Calculated properties

GGA-PBE run on MoReC2Te2 (P2/m) finished: lowest q = 0 optical phonon frequency ν_opt (minus sign if imaginary) = -365.7 cm^-1